| formula | space group | method | shear modulus of elasticity [GPa] | Young's modulus E [GPa] |
|---|---|---|---|---|
| Sc$_{2}$Se$_{2}$S | C2/m | DFT (r2SCAN) | 38 | 94 |
| caesium nitrite | P3$_{1}$21 | DFT (r2SCAN) | 8 | 20 |